Computed values

At the RPBE//rev-vdW-DF2 level, SiHI2 adsorbed on Si-terminated Mo3Si(110) (remark: the same calculation in rev-vdW-DF2 missed its lab check; some starts fell apart, so it may be short-lived) shows a ΔE_f (vs. HI(g), SiH₄(g), H₂(g)) of -2.11 eV.

According to PW6B95-D3(BJ)//ωB97X-D3(BJ), the gas-phase ligand exchange SiCl4 + Zn(C2H5)2 → SiCl3CH2CH3 + Zn(C2H5)Cl (remark: not checked against measurements) has a ΔH‡ (298 K, singlet path, vs. separated reactants) of 79.5 kJ mol⁻¹.

At the r2SCAN on PBEsol geometries level, randomly located nitrogen vacancy defects (V_N) in Mo₂N (space group I4₁/amd) (3.1 per 100 lattice sites, or 9% of the N sites) (remark: the perfect host distorts too; even the perfect host changes shape in PBEsol, so it may not keep this structure) shows a g(E_F), electronic density of states per atom at the Fermi level of 0.54 states/(eV atom).

At the HISS level, an O vacancy with 2 La in place of 2 Hf beside it near the interface of amorphous HfO2 on amorphous In2O3 (5.4 Å into the amorphous HfO2 from interface 1) (remark: one site in one model; a nearby site is lower; a lower state of another sort isn't counted; a lower structure may be missing; a hybrid's energy for a metal is a doubtful reference; not checked against measurements) shows a passivation reaction energy (negative if exothermic) exchanging atoms with double hcp La and hcp Hf (Fermi level at mid-gap of amorphous In2O3) of 2.24 eV.

At the DD-PBE0 on HSE06 geometries level, a complex of substitutional Ti on the Si site and a Si vacancy (Ti_{Si}–V_{Si}) in 4H-SiC (space group P6₃mc) (4H polytype, charge -2, spin 1, on the hexagonal site of Si and the quasi-cubic site of Si, about Cs symmetry, nucleus: Ti with 4 C at 1.85 to 2.10 Å, part of the defect, 4.4 Å from the atom with the most spin) shows a N↑ − N↓ in the atom's Voronoi cell of -0.004 electrons.

According to ωB97X-D3(BJ), the gas-phase reaction HfCpCl3 + C6H5OH → Hf(OC6H5)Cl3 + CpH (second reactant: a molecular model of a phenolic hydroxyl; surface modeled: an oxidised carbon mask, or a resist) has a Hf-O distance (new bond, first product) of 1.89 angstrom, a Mayer bond order of the new Hf-O bond in the first product of 1.10, a Hirshfeld charge of Hf in the first product of 0.72 e, a length of the newly formed H–C bond in the second product of 1.11 angstrom and a H–C Mayer bond order in the second product (new bond) of 0.92.

According to RPBE on rescaled r2SCAN geometries, a free-standing 0.84 nm thick (001) film of NiSi (space group Pnma) (12 atomic layers, both faces Si-terminated and cut 0.59 Å above the next Ni layer, with 5.9 H atoms/nm² adsorbed in an ordered layer on the top face) (remark: this method missed its lab check on elements' work functions) has an average work function of the top and bottom surfaces of 4.55 eV.

At the r2SCAN-D4//ωB97X-D3(BJ) level, the gas-phase ion-pair formation e⁻ + NEt3 → NEt2⁺ (rearranged) + C2H5⁻ + e⁻ (parent molecule: triethylamine) (remark: not checked against measurements) shows a reaction threshold energy from thermochemistry at 0 K of 8.40 eV.

According to transition-state theory on optB88-vdW//r2SCAN+rVV10, the reaction MoCl5 → MoCl4* + Cl* at a full inhibitor layer of acetylacetone (enol) (bound by Hacac + OH* → C5H7O2* + H2O; 3.0 per nm²) on hydroxylated monoclinic ZrO₂(-111) with 4.5 bridging OH nm⁻² (1.33 nm² cell, gas at 10 Pa) (remark: not checked against measurements; an unconfirmed saddle; the adsorbed precursor is ionized, so this holds only at about one per cell; with estimated vibrations) has a log k (base 10, k in s⁻¹) for the surface reaction from the adsorbed state at 400 °C of 3.5.

According to scalar-relativistic MP2, an isolated pair of neutral K and Br atoms (lowest electronic state found, relative to the separate atoms) (remark: not checked against measurements) has a pair interaction energy at an interatomic distance of 1.5 Å of 20.94 eV, a pair interaction energy at an interatomic distance of 1.6 Å of 14.11 eV, a pair interaction energy at an interatomic distance of 1.8 Å of 5.425 eV, a pair interaction energy at an interatomic distance of 2 Å of 0.548 eV, a pair interaction energy at an interatomic distance of 2.2 Å of -2.047 eV and a pair interaction energy at an interatomic distance of 2.4 Å of -3.320 eV.

At the rev-vdW-DF2 level, O₃* on O-precovered Ru(0001), 9.8 O nm⁻² (1.02 nm² cell) (remark: this method missed its lab check on clean surfaces; an adsorbed state may be short-lived; it may split as it lands) shows an adsorption energy E_ads (negative = bound) of -2.65 eV.

According to transition-state theory on HSE06-D3(BJ)//r2SCAN+rVV10, TaCl5 adsorbed on amorphous Si₃N₄ surface with 4.3 NH₂ nm⁻² and 4.3 NH nm⁻² (1.16 nm² cell) (remark: not checked against measurements; includes a surface proton's move; one patch of a glass that a learned potential made; the slab has a lower form) has an Arrhenius E_des for intact molecular desorption at 250 °C of 2.20 eV, a log10 of the molecular desorption rate constant in s⁻¹ at 150 °C of -7.8, a log10 of the molecular desorption rate constant in s⁻¹ at 250 °C of -2.8, a log10 of the molecular desorption rate constant in s⁻¹ at 350 °C of 0.6 and a log10 of the molecular desorption rate constant in s⁻¹ at 450 °C of 3.0.

At the r2SCAN + Boltzmann transport with a constant mean free path level, Pt₅CdAs (space group P4/mmm) (r2SCAN structure) (remark: not checked against measurements) shows a transverse ordinary magnetoresistance Δρ/ρ_0 (three-axis mean, B × mean free path = 100 T·nm) of 1.9 %, a transverse ordinary magnetoresistance Δρ/ρ_0 (three-axis mean, B × mean free path = 1000 T·nm) of 38 %, an orbital Δρ_∥/ρ_0 averaged over three axes at Bℓ = 100 T·nm of 0.75 % and an orbital Δρ_∥/ρ_0 averaged over three axes at Bℓ = 1000 T·nm of 15 %.

According to B2GP-PLYP-D3(BJ)//ωB97X-D3(BJ), the gas-phase ion-pair formation e⁻ + CoBr → Co⁺ + Br⁻ + e⁻ (remark: not checked against measurements; the double hybrid and the other functionals disagree; spin-contaminated; an electronic state is unsure) has a reaction threshold energy from thermochemistry at 0 K of 6.86 eV.

At the PBEsol on HSE06 geometries level, the model's 32 In atoms bonded to four As in the InAs in a stack of Al₂O₃ on InAs(001) with In termination (remark: atoms' shifts narrowly missed their lab check; one small model of the interface) shows an average initial-state indium 3d core-level binding energy shift with respect to the mean line position within the InAs of 0.00 eV, a lowest initial-state shift ΔE_B of the In 3d level relative to its mean in the interior of the InAs of -0.10 eV and a highest initial-state In 3d binding-energy shift ΔE_B, measured from the mean peak position inside the InAs of 0.14 eV.

At the harmonic transition-state theory on RPBE//rev-vdW-DF2 level, the reaction Mo((CH3)3CN)2* → Mo((CH3)3CN)* + (CH3)3CN* on Si-terminated hexagonal MoSi2(10-11) shows a log10 of the forward rate constant in s⁻¹ at 200 °C of 9.2, a log10 of the forward rate constant in s⁻¹ at 300 °C of 9.9, a log10 of the forward rate constant in s⁻¹ at 400 °C of 10.4 and a log10 of the reverse rate constant in s⁻¹ at 300 °C, per site at unit coverages of 5.7.

At the RPBE + Boltzmann transport level, PdIn (space group Pm-3m) (remark: the same calculation in r2SCAN missed its lab check) shows an EMFP at 295 K (ρλ product / phonon-limited resistivity) of 4.82 nm and a current-weighted average mean free path of electrons at 295 K of 5.18 nm.

According to HSE, Na on Ga's site in wurtzite GaN (space group P63mc) (remark: the host's gap may be too narrow) has a charge-state transition level (+/0) referenced to the VBM of 0.56 eV, a charge-state transition level (+/0) under the CBM of 2.65 eV, a charge-state transition level (0/−) referenced to the VBM of 0.85 eV, a charge-state transition level (0/−) under the CBM of 2.37 eV, a charge-state transition level (−/2−) referenced to the VBM of 1.17 eV and a charge-state transition level (−/2−) under the CBM of 2.04 eV.

At the CCSD(T)//ωB97X-D3(BJ) level, the gas-phase dissociative electron attachment e⁻ + AlH3(NMe3) → AlH3⁻ + NMe3 (remark: not checked against measurements) shows a reaction threshold energy from thermochemistry at 0 K of 1.05 eV.

According to r2SCAN+rVV10, H2O adsorbed on a full inhibitor layer of aniline (bound by aniline + OH* → C6H6N* + H2O; 3.6 per nm²) on wurtzite-type CoO(0001) surface with a bridging OH coverage of 5.7 nm⁻² (model of the native oxide of Co) (1.40 nm² cell) (remark: includes a rearrangement of the surface) has an adsorption-induced change in cell dipole moment, positive with the positive end outward of -0.08 e Å, a vibrational zero-point term in the adsorption energy of 0.11 eV and a molar entropy of adsorption (harmonic) at 250 °C and 1 bar of -164 J/(mol K).

At the ωB97M-V//r2SCAN+rVV10 level, the reaction Zn(CF3COO)* + CF3COOH(g) → Zn(CF3COO)2* + H* (on O) at a top Zn atom (originally bonded to 3 O) on clean wurtzite ZnO(10-10) surface (1.34 nm² cell) (remark: not checked against measurements; a state may be metastable) shows a reaction energy of ligand uptake of -2.09 eV.

According to GGA-PBEsol, a H interstitial defect (Hᵢ) in tetragonal rutile SnO₂ (in the lowest form on its migration path) (remark: not checked against measurements) has a V_rel (q = +1, E_F = VBM) of 1.8 Å³ and a relaxation volume at charge +1, Fermi level at the bottom of the conduction band of 10.4 Å³.

At the ωB97M-V/SMD//B3LYP-D4 level, the aqueous-phase reaction of the [B(OH)₃-F]⁻ anion with water to break the B-F bond (3 further explicit waters, in pure water, dissociative path) (remark: this method missed its lab check) shows a gas-phase ΔE_el part of the activation Gibbs energy at 25 °C of -93.3 kJ mol⁻¹, an implicit solvation contribution to the free energy barrier at 25 °C of 81.5 kJ mol⁻¹, a ZPE correction to the activation free energy at 25 °C of 10.0 kJ mol⁻¹, a thermal enthalpy contribution to the Gibbs free energy of activation at 25 °C of -2.4 kJ mol⁻¹ and an entropy term (-TΔS) of the free energy barrier at 25 °C of 45.6 kJ mol⁻¹.

At the r2SCAN-D4//ωB97X-D3(BJ) level, the gas-phase dissociative ionization e⁻ + SiH2(OMe2) → SiH2⁺ + Me2O + 2 e⁻ (remark: not checked against measurements) shows a reaction threshold energy from thermochemistry at 0 K of 9.78 eV.